{"compound": "PuRuB4", "space_group": "Cmmm", "system": "+3% uniaxial strain along [010], other dimensions held", "method": "hybrid DFT (HSE06)", "remark": "not the ground state", "computed band gap [eV]": 0.00}
{"compound": "SnGeSe4", "space_group": "P-42c", "method": "hybrid DFT (HSE06)", "computed smallest direct gap [eV]": 1.226, "hole mass (harmonic mean over directions) [m_e]": 0.366}
{"compound": "NaAlSe2", "space_group": "I-42d, No. 122", "system": "at the lattice parameters of AgAlSe2", "method": "GW (G0W0 from HSE06)", "computed band gap [eV]": 5.12}
{"compound": "Pt2Co5Cu", "space_group": "Cmmm", "method": "hybrid DFT (HSE06)", "computed band gap [eV]": 0.00}